We ran RPBE on rescaled r²SCAN geometries on the Al-O pair (Al on Cu's site and interstitial O) in Cu in Fm-3m (108-site supercell) (remark: not checked against measurements) and found that its binding energy of the lowest-energy configuration found (positive = attractive) is 0.693 eV. We ran RPBE on r²SCAN+rVV10 geometries on one Ni atom on free-standing monolayer 1H-MoS2 with three empty S columns about one ring (remark: the same calculation in r2SCAN+rVV10 missed its lab check) and found that its binding strength at the deepest site, measured from the isolated atom (positive if bound) is 4.09 eV, its ETS − E_free atom for penetration through the sheet is -3.12 eV, its energy of the most strongly bound site measured from the adatom state on the pristine sheet is -1.44 eV and its energy at the top of the pass-through path measured from the adatom state on the pristine monolayer is -0.47 eV. We ran rev-vdW-DF2 on r²SCAN+rVV10 geometries on free-standing h-BN monolayer with one hexagonal ring removed and its 6 rim atoms each terminated with one H, plus one Na adatom (remark: the same calculation in r2SCAN+rVV10 missed its lab check) and found that its binding strength at the deepest site, measured from the isolated atom (positive if bound) is 0.16 eV, its ETS − E_free atom for penetration through the sheet is 1.01 eV, its energy of the most strongly bound site measured from the adatom state on the pristine sheet is -0.01 eV and its energy at the top of the pass-through path measured from the adatom state on the pristine monolayer is 1.16 eV. We ran RPBE on r²SCAN+rVV10 geometries on one aluminum atom on free-standing monolayer 1H-WSe2 with a vacancy of one tungsten and all its six selenium neighbours (remark: the same calculation in r2SCAN+rVV10 missed its lab check; the empty opening is metastable) and found that its binding strength at the deepest site, measured from the isolated atom (positive if bound) is 5.72 eV and its energy of the most strongly bound site measured from the adatom state on the pristine sheet is -5.34 eV.